First-principles data

compound & symmetry & method & formation energy from the elements [eV/atom] \\
\hline
Sc$_{2}$O & I4$_{1}$/amd, No. 141 & GGA-PBEsol & -2.09 \\